| formula | symmetry | theory | result |
|---|---|---|---|
| rhombohedral TlRuF6 | R-3m | r2SCAN | m_e* in the ab plane 34 m_e; electron effective mass along c 14 m_e |
| orthorhombic Cs2ZnBr4 | Pnma | r2SCAN+rVV10 | b-axis electron effective mass 0.37 m_e; electron effective mass along [100] 0.39 m_e; electron effective mass along c 0.40 m_e |
| monoclinic CoHC5O4 | C2/m | r2SCAN | electron effective mass at 2° from c* 1.3 m_e; b-axis electron effective mass 1.4 m_e; electron effective mass in a direction tilted 2 degrees from the a axis 1.8 m_e |
| rhombohedral Cs2Zr(BO3)2 | R-3m | r2SCAN+rVV10 | m_e* in the ab plane 0.84 m_e; electron effective mass along c 2.0 m_e |
| trigonal Ba3SrRu2O9 | P-3m1 | r2SCAN | m_e* in the ab plane 1.7 m_e; electron effective mass along c 5.5 m_e |
| monoclinic Li2FeSiO4 | P2_1/c | r2SCAN+U | electron m* at 5° relative to the c axis 0.70 m_e; b-axis electron effective mass 0.75 m_e; electron effective mass m* along a direction tilted 5° from the reciprocal axis a* 0.93 m_e |
| monoclinic Rb3VCl6 | C2/c | r2SCAN+U+rVV10 | electron effective mass along c 9.2 m_e; b-axis electron effective mass 41 m_e |
| NaMo6Br13 | P-1 | r2SCAN+U+rVV10 | electron effective mass at 5° from [011] 9.1 m_e; m_e* at 23° from b 17 m_e |
| Ca4GaNbO8 | P21/c | r2SCAN | b-axis electron effective mass 3.1 m_e; electron m* at 6° relative to the c axis 5.7 m_e; electron effective mass m* along a direction tilted 6° from the reciprocal axis a* 16 m_e |
| orthorhombic SiH2ClF | Cmc2_1 | r2SCAN+rVV10 | b-axis electron effective mass 0.56 m_e; electron effective mass along c 0.61 m_e; electron effective mass along [100] 0.89 m_e |
| monoclinic K3CrPu2Te6 | C2/m | r2SCAN+rVV10 | electron effective mass in a direction tilted 2 degrees from the a axis 2.5 m_e; b-axis electron effective mass 2.8 m_e; electron effective mass at 2° from c* 20 m_e |
| C16H13FO3S | P-1 | r2SCAN+rVV10 | m_e* at 6° from b 4.7 m_e; electron effective mass in a direction tilted 11 degrees from the a axis 16 m_e; electron effective mass at 9° from c* 42 m_e |
| monoclinic C4H4N2S2 | P2_1/c | r2SCAN+rVV10 | effective electron mass along a* 4.8 m_e; electron effective mass along c 8.4 m_e; b-axis electron effective mass 15 m_e |
| FrLiCdTe2 | I-4m2 | r2SCAN+rVV10 | m_e* in the ab plane 0.18 m_e; electron effective mass along c 0.20 m_e |
| tetragonal PaSiO4 | I4_1/amd | r2SCAN | m_e* in the ab plane 21 m_e; electron effective mass along c 6.0 m_e |
| triclinic C13H20N2O | P-1 | r2SCAN+rVV10 | electron m* at 16° relative to the c axis 6.7 m_e; m_e* at 13° from b 11 m_e; electron effective mass m* along a direction tilted 11° from the reciprocal axis a* 22 m_e |
| BaGaWO5 | C2/c | r2SCAN+U | electron m* at 3° relative to the c axis 1.7 m_e; b-axis electron effective mass 3.0 m_e; electron effective mass m* along a direction tilted 3° from the reciprocal axis a* 6.3 m_e |
| tetragonal Sn2OF2 | P4_2/nmc | r2SCAN | m_e* in the ab plane 0.47 m_e; electron effective mass along c 1.8 m_e |
| LuBi(BO3)2 | R-3 | r2SCAN | m_e* in the ab plane 1.1 m_e; electron effective mass along c 1.4 m_e |
| triclinic C12H9NO4S2 | P-1 | r2SCAN+rVV10 | electron effective mass at 10° from [011] 2.3 m_e; electron effective mass at 4° from [1−11] 4.7 m_e; electron effective mass m* along a direction tilted 20° from the reciprocal axis a* 9.8 m_e |
| trigonal HfSnBr6 | P-31c | r2SCAN+rVV10 | m_e* in the ab plane 7.0 m_e; electron effective mass along c 18 m_e |
| hexagonal TiH2Cl3 | P6_3/mmc | r2SCAN+U+rVV10 | electron effective mass along c 4.3 m_e |
| tetragonal KAuF4 | I4/mcm | r2SCAN | m_e* in the ab plane 8.2 m_e; electron effective mass along c 2.5 m_e |
| orthorhombic ZnNiMnO(PO4)2 | Pnma | r2SCAN+U | b-axis electron effective mass 0.34 m_e; electron effective mass along [100] 18 m_e |